{"compound": "CdFeSeTe", "space_group": "R3m", "method": "PBE", "remark": "not the ground state; doubtful: it includes the strain energy of another functional's geometry", "heat of formation [eV atom⁻¹]": -0.05}
{"compound": "LaNi2ZnSi", "space_group": "I4mm", "method": "PET-OMat-S (machine-learned potential)", "heat of formation [eV atom⁻¹]": -0.55}
{"compound": "ordered In0.5Ga0.5P0.5As0.5", "space_group": "P3m1", "method": "PET-OMAD-S+D3(BJ) (machine-learned potential)", "heat of formation [eV atom⁻¹]": -0.20}
{"compound": "CaMg2AsBi", "space_group": "P3m1", "method": "PBEsol", "heat of formation [eV atom⁻¹]": -0.72}
{"compound": "WRuN2", "space_group": "Pmm2", "method": "PET-OMat-S (machine-learned potential)", "heat of formation [eV atom⁻¹]": 0.21}
{"compound": "SnReS2Se2", "space_group": "P3m1", "method": "MS2", "remark": "doubtful: it includes the strain energy of another functional's geometry", "heat of formation [eV atom⁻¹]": -0.15}
{"compound": "Ca2ZnO3", "space_group": "P-6m2", "method": "r2SCAN", "heat of formation [eV atom⁻¹]": -2.53}
{"compound": "AlB3N4", "space_group": "P-6m2", "method": "LDA", "remark": "doubtful: it includes the strain energy of another functional's geometry", "heat of formation [eV atom⁻¹]": -0.91}
{"compound": "BaSnS3", "space_group": "P3m1", "method": "r2SCAN", "remark": "doubtful: it includes the strain energy of another functional's geometry", "heat of formation [eV atom⁻¹]": -0.93}
{"compound": "Nb2O5", "space_group": "I4/mmm", "method": "PBEsol", "heat of formation [eV atom⁻¹]": -2.62, "measured": "Nb2O5 (phase not stated): formation enthalpy = -1940 kJ/mol (298 K)"}
{"compound": "ScIn2GaO6", "space_group": "R3", "method": "r2SCAN", "remark": "doubtful: it includes the strain energy of another functional's geometry", "heat of formation [eV atom⁻¹]": -2.39}
{"compound": "ZrNbTi2Si4", "space_group": "Cmmm", "method": "optB88-vdW", "heat of formation [eV atom⁻¹]": -0.42}